NdNbO4 (I41/amd, tetragonal) by r2SCANh (remark: 4f moments left out) → magnetic moment 0.00 μB per atom
Ta2O3Br3 (Pmmm, orthorhombic) by HSE06 → formation energy -2.06 eV per atom
Rb4O (I4/mmm), (001) surface by r2SCAN+rVV10 → surface energy 0.12 J/m²
Nb3W (P4/mmm, tetragonal), (110) surface by r²SCAN → work function 4.57 eV
CaMg4SnBi2 (P63/mmc, hexagonal) by strained cells' levels (r2SCAN, without spin-orbit coupling) → electrons' deformation potential 2.6 eV
La3BiO3Se3 (R-3m, rhombohedral) by HSE06 → calculated band gap 1.80 eV
Fe5NbO10 (P-1, triclinic) by HSE06, on the structure from r2SCAN+U, of the electrons alone, at long wavelengths → refractive index 2.401, birefringence 0.165
IrGaSi6 (R-3m) by r²SCAN → density 4.81 g/cm³, energy above competing phases 71 meV/atom, cohesive energy 4.90 eV/atom, states at Fermi level 0.14 per eV per atom